Calculated properties

a mean-field microkinetic model on rev-vdW-DF2 (worse than guessing on published processes) predicts that thermal ALD of MoSi2 on Mo/Si-terminated tetragonal MoSi2(110) from MoCl5, then SiH3CH3 (doses: 10 Pa for 2 s then 100 Pa for 10 s, with 5 s purges) (remark: this model missed its lab check; some by-products' volatility is assumed; saturation is unsure, as dense layers rebuild the surface; no growth of MoSi2, with solid C favoured; that may be false, as this functional puts deposition too far uphill; not yet steady) has a net number of Mo atoms deposited per unit area per cycle at 100 °C of 0.00 atoms/nm² and a net number of Si atoms deposited per unit area per cycle at 100 °C of 0.00 atoms/nm². a mean-field microkinetic model on r²SCAN+rVV10//rev-vdW-DF2 (worse than guessing on published processes) predicts that thermal ALD of Mo2N on Mo/N-terminated β-Mo2N(001) from Mo(CO)6, then NH3 (doses: 10 Pa for 2 s then 100 Pa for 10 s, with 5 s purges) (remark: this model missed its lab check; the model lacks some of a nitride's states, so a lack of growth may be false; growth from the precursor alone may be false; the model has no sink for the precursor's carbon, so any that stays limits growth; saturation is unsure, as dense layers rebuild the surface; self-limited growth, off the film's composition, with solid C favoured; the amount may depend on the film's assumed reach) has a net number of Mo atoms deposited per unit area per cycle at 300 °C of 29 atoms/nm² and a net number of N atoms deposited per unit area per cycle at 300 °C of 29 atoms/nm². a mean-field microkinetic model on r²SCAN+rVV10//rev-vdW-DF2 (worse than guessing on published processes) predicts that thermal ALD of Mo on Mo(110) from MoCp2Cl2, then H2 (doses: 10 Pa for 2 s then 100 Pa for 10 s, with 5 s purges) (remark: this model missed its lab check; the precursor already loosens a ligand as it lands; the model has no sink for the precursor's carbon, so any that stays limits growth; no growth of Mo, with solid C favoured; that may be false, as this functional puts deposition too far uphill) has a net number of Mo atoms deposited per unit area per cycle at 100 °C of 0.00 atoms/nm². a mean-field microkinetic model on r²SCAN+rVV10//rev-vdW-DF2 (worse than guessing on published processes) predicts that thermal ALD of Mo5Si3 on Si-terminated Mo5Si3(110) from Mo(N(CH3)2)4, then SiH3CH3 (doses: 10 Pa for 2 s then 100 Pa for 10 s, with 5 s purges) (remark: this model missed its lab check; growth from the precursor alone may be false; the model has no sink for the precursor's carbon, so any that stays limits growth; saturation is unsure, as dense layers rebuild the surface; no growth of Mo5Si3, with solid C favoured; that may be false, as this functional puts deposition too far uphill) has a net number of Mo atoms deposited per unit area per cycle at 100 °C of 0.00 atoms/nm² and a net number of Si atoms deposited per unit area per cycle at 100 °C of 0.00 atoms/nm².